Calculated properties

We ran scalar-relativistic ωB97M-V on a single gas-phase pair of neutral Kr and Sr atoms (lowest state found, referenced to the free atoms) (remark: not checked against measurements) and found that its pair potential V(r) at r = 0.7 Å is 688.5 eV, its pair potential V(r) at r = 0.8 Å is 434.6 eV, its pair potential V(r) at r = 0.9 Å is 289.1 eV, its pair potential V(r) at r = 1 Å is 197.9 eV, its pair potential V(r) at r = 1.1 Å is 137.8 eV and its pair potential V(r) at r = 1.2 Å is 97.51 eV. When the reaction Ti(N(CH3)2)2(NH)* → Ti(N(CH3)2)2N* + H* on N/Ti-terminated TiN(100) is calculated with harmonic transition-state theory on optB88-vdW//rev-vdW-DF2 (remark: the same calculation in rev-vdW-DF2 missed its lab check on barriers), the log10 of the forward rate coefficient in s⁻¹ at 200 °C is 0.2, the log10 of the forward rate coefficient in s⁻¹ at 300 °C is 2.3, the log10 of the forward rate coefficient in s⁻¹ at 400 °C is 3.7 and the common logarithm of the rate constant of the back reaction in s⁻¹ per site, at 300 °C and unit coverages is 6.7. When the Niᵢ defect in 4H-SiC (lowest-energy structure taken separately for each charge) is calculated with DD-r2SCAN (remark: not checked against measurements), the (2+/+) charge transition level above the VBM is 0.56 eV, the shift per unit pressure of the (+2/+1) defect level measured from the valence band edge, ET − EV is 11 meV/GPa and the pressure coefficient of EC − ε(+2/+1) is -8 meV/GPa. When CH₂NH₂(ads) → CHNH₂(ads) + H(ads) on HfN(100) with mixed Hf/N termination is calculated with optB88-vdW//rev-vdW-DF2 (remark: the same calculation in rev-vdW-DF2 missed its lab check; the program warned about an electronic state), the forward barrier Ea,fwd, referenced to the adsorbed reactant is 1.55 eV. When the aqueous cleavage of the Si-O bond of SiF3-OSi(CH3)3 (a cluster model of a silylated oxide or low-k film) by F⁻ (3 additional explicit water molecules, 1 M etchant, associative mechanism) is calculated with LC-ωPBE-D3(BJ)/SMD//B3LYP-D4 (remark: this method missed its lab check; the change with temperature is unreliable), the base-10 logarithm of the per-bond Eyring rate in s⁻¹ at 80 °C and an etchant concentration of 1 mol L⁻¹ is 5.6. We ran r2SCAN+rVV10//PBE0-D3(BJ) on the gas-phase reaction SiBr2I2 → SiBr2 + I2 (remark: the same calculation in ωB97M-V missed its lab check on main-group barriers; the saddle lies below the separated products) and found that its ΔH‡(298 K), single step is 271.8 kJ mol⁻¹. When the reaction Co(EtCp)* + H* → Co* + EtCpH* on Al/Co-terminated CoAl(110) (EtCpH: 1-ethylcyclopentadiene) is calculated with rev-vdW-DF2 (remark: this method puts whole depositions too far uphill; the program warned about an electronic state), the reaction energy for separately adsorbed reactants and products is 0.95 eV. When the gas-phase ligand exchange Ga(CH3)3 + SiH2Cl2 → Ga(CH3)2Cl + SiH2ClCH3 is calculated with ωB97X-D3(BJ), the entropy of reaction at 298 K and 1 bar is 4.4 J/(mol K) and the zero-point vibrational energy contribution to the heat of reaction is 3.4 kJ mol⁻¹. When the surface reaction CH₃N(C)CHCHN(CH₂)CH₂(a) → CH₂N(CH₂)CHCH(a) + CH₃NC(a) over Ni-terminated Ni₂Si(100) (δ phase, axes b < a < c) is calculated with RPBE//rev-vdW-DF2 (remark: not checked against measurements), the reaction energy for separately adsorbed reactants and products is -0.41 eV. We ran r2SCAN+rVV10 on a surface Ir atom (bonded to 9 Ir, and to Cl of the adsorbate; level with the adsorbate-free surface's top heavy atom; one of 4 alike) beside reacted SiCl4 (split into Cl3Si (on Ir) and Cl (on Ir)) on pristine iridium (111) substrate (surface coverage 0.98 nm⁻²) (remark: other products may be lower) and found that its shortest Ir–Ir bond length is 2.63 Å, its largest bond length d(Ir–Ir) is 2.79 Å and its Ir(surface)-Cl(adsorbate) bond distance is 2.49 Å. We ran r2SCAN with semicore states on an O atom (bonded to 2 In and 1 Ga at 1.90 to 2.15 Å) in amorphous mixed oxide of indium, gallium and zinc in the atomic proportions 3:1:1 (defect-free quenched configuration #2) (remark: such values missed their lab check; a learned potential made the glass) and found that its C_Q (e²qQ/h) of ¹⁷O is 5.61 MHz. We ran rev-vdW-DF2 with HSE06 band edges on Gd on the Ge site in zincblende GeSi (F-43m, #216) (Δμi = 0 for all elements, relative to the elemental phases) (remark: not converged with the cell's size; the guest's 4f shell is frozen; not checked against measurements) and found that its formation energy with the Fermi level at midgap is 1.85 eV and its lowest-formation-energy charge state at midgap is -1 e.